Calculated properties

Compound & Space group & Method & Remark & Mixing energy relative to HfIrSn and ZrIrSn in the Pnma structure [meV/atom] \\
\hline
HfZrIr₂Sn₂ & Pmn2₁, No. 31 & MS-PBEl & doubtful: it includes the strain energy of another functional's geometry & 0.677 \\